Calculated properties

1. Ta-site Hf in amorphous Ir45Ta55, mean over sites: RPBE on r2SCAN geometries (remark: the same calculation in r2SCAN missed its lab check; a learned potential made the glass; only 1 site gave a value; sites were chosen for an easy hop of the host's atom) excess activation energy of vacancy-mediated hopping over Ta's own (hop barrier difference less vacancy binding) -1.30 eV
2. Ta-site Pd in amorphous Cu50Ta50, mean over sites: r2SCAN (remark: this method missed its lab check; a learned potential made the glass; only 2 sites gave a value; sites were chosen for an easy hop of the host's atom) excess activation energy of vacancy-mediated hopping over Ta's own (hop barrier difference less vacancy binding) 0.36 eV